Calculated properties

compound  symmetry  system  method  remark  result
HfCuGe$_{2}$  P4/nmm  (101)-oriented surface, t$_{film}$ = 3.5 Å  MS-B86bl  doubtful: it includes the strain energy of another functional's geometry  surface energy σ 1.5 J m⁻²
Sr4CaTe5  I4/mmm  -  PBEsol  -  stiffness matrix element C13 10.99 GPa; stiffness matrix element C33 87.79 GPa; stiffness matrix element C44 15.34 GPa; VRH Poisson's ratio 0.246; longitudinal sound velocity v$_{l}$ (polycrystalline) 3.692 km s⁻¹; transverse acoustic velocity v$_{T}$ in polycrystalline form 2.144 km s⁻¹
Ga2SeS4  I4/m  -  r2SCAN  doubtful  hole effective mass (harmonic mean over directions) 2.750 m_e
Ba$_{2}$AgZn$_{3}$Sb$_{4}$  C222  tin atom occupying an antimony lattice site (site 1 of 3), 1 of 12 replaced  optB88-vdW  doubtful: it includes the strain energy of another functional's geometry  substitution energy E$_{sub}$ 0.2 eV
Ca$_{2}$Ti$_{2}$SnO$_{8}$  C2/m  (110)-oriented surface, t$_{film}$ = 10.5 Å  r2SCAN  -  E$_{vac}$ − E$_{VBM}$ 6.4 eV
Al5P2Sb3  I-4m2  -  mBEEF  -  hole effective mass (harmonic mean over directions) 0.266 m_e
beta-tungsten monoboride  Cmcm  -  PBEsol  -  electronic density of states near the Fermi level (within about 0.2 eV) 0.400 states/eV per atom; Fermi velocity averaged over the Fermi surface 6.576 10⁵ m/s
BeZnTe$_{2}$  I$\bar{4}$2d  boron atom occupying a zinc lattice site, 1 of 8 replaced  r²SCAN+D4  -  substitution energy E$_{sub}$ 3.7 eV